DFT results

Q: What does DFT (r2SCAN) give for a Si dangling bond (backed by two Si and one Ge, a model of the Pb1 centre) near the interface of Si0.75Ge0.25(001)/SiO2 interface with Si0.75Ge0.25 pseudomorphically strained to Si (1.0 Å into the Si0.75Ge0.25 from interface 1, total charge +1, reaction: Si-H + H on an anion → bare Si + H2) (remark: one path at one site in one model; the H2 is bound to the site; the same calculation in HSE06 missed its lab check)?
A: The transition-state energy relative to an isolated neutral dangling bond, gas-phase H2 and a hole at the valence-band maximum of Si0.75Ge0.25 is 0.70 eV and the relative energy of the final state (zero = isolated neutral dangling bond + H2 gas + hole at E_V of Si0.75Ge0.25) is 0.60 eV.